{"formula": "Ba₃Ti₃O₈", "sg": "P-1", "xc": "HSE06", "maximum absolute local magnetic moment on Ti (atomic-sphere integration) [μB]": 0.66}
{"formula": "Cs₂CuCl₃", "sg": "C2/c", "xc": "r2SCAN+rVV10", "electron mass parallel to the b-axis [m₀]": 0.40, "effective mass of electrons at an angle of 2° to [101] [m₀]": 0.41, "effective mass of electrons at an angle of 10° to [10−1] [m₀]": 0.48}